First-principles data

r²SCAN+rVV10 with HSE06 band edges gives the cubic SrTiO3(100)/tetragonal InGaP2(100) [zincblende (110)] interface, fit 3 a valence offset (film less substrate) of -1.64 eV and a conduction offset (film less substrate) of -0.0826 eV.
r²SCAN+rVV10 with HSE06 band edges predicts that the orthorhombic ScAlO3(100)/cubic CaO(100) interface has a valence offset (film less substrate) of -1.30 eV and a conduction offset (film less substrate) of -0.0721 eV.
r²SCAN+rVV10 with HSE06 band edges gives F-43m ScNiSb(110) on Pbam PbZrO3(100), fit 2 a valence offset (film less substrate) of 1.98 eV and a conduction offset (film less substrate) of -1.20 eV.
r²SCAN+rVV10 with HSE06 band edges predicts that P63mc CdSe(11-20) on R-3m RbHoO2(10-14) (remark: 4f levels left out) has a valence offset (film less substrate) of 0.346 eV and a conduction offset (film less substrate) of -3.26 eV.